{"compound": "In2PbZnCl6", "space_group": "#148", "method": "r2SCAN meta-GGA", "remark": "doubtful", "me* [m0]": 0.47}
{"compound": "RbGeCl3", "space_group": "#148", "method": "mBEEF", "me* [m0]": 0.99}